Simulation summary

* orthorhombic MgO4Zn3 (Pmm2, no. 25), at 20 GPa: GGA-PBEsol (remark: without LO-TO splitting) ω_max(Γ) 671 cm^-1
* rhombohedral As4GaIn3 (R3m, no. 160), +1.6% biaxial strain in the (0001) plane: r²SCAN (remark: without LO-TO splitting) ω_max(Γ) 250 cm^-1
* monoclinic Ni3RuSi4Ti4 (Pm, no. 6): MACE-MPA-0 (machine-learned potential) (remark: without LO-TO splitting) ω_max(Γ) 379 cm^-1
* cubic Cu3Hf4O12Sn (Im-3, no. 204): MACE-MPA-0 (machine-learned potential) (remark: without LO-TO splitting) ω_max(Γ) 698 cm^-1
* tetragonal GeTeZr (P4/nmm, no. 129), +1.2% uniaxial strain along [001]: PET-OMat-S+D3(BJ) (machine-learned potential) (remark: without LO-TO splitting) ω_max(Γ) 237 cm^-1
* KBiCl4, sheet: GGA-PBEsol (remark: without LO-TO splitting) ω_max(Γ) 244 cm^-1
* tetragonal HfNbO4 (I41/a, no. 88): SevenNet-0 (machine-learned potential) (remark: without LO-TO splitting) ω_max(Γ) 635 cm^-1
* K2Ag2SeTe (P4mm): PET-MAD-S 1.6 (machine-learned potential) (remark: without LO-TO splitting) ω_max(Γ) 139 cm^-1